DFT results

## nickel monogermanide (P4/nmm, #129), -3% biaxial strain in the (110) plane
PET-MAD-S 1.6 (machine-learned potential) results
remark: without LO-TO splitting
highest optical phonon frequency at Γ: 352 cm-1